Q: What does r2SCAN meta-GGA give for Mg2Pb5S5Se2 [Cm] (uniaxially strained by -3% along [010], zero transverse strain)?
A: The mh* (harmonic average over directions) is 0.290 mₑ, the energy relative to the unstrained structure is 7.031 meV atom⁻¹ and the axial stress under uniaxial loading (tensile positive) is -3.037 GPa.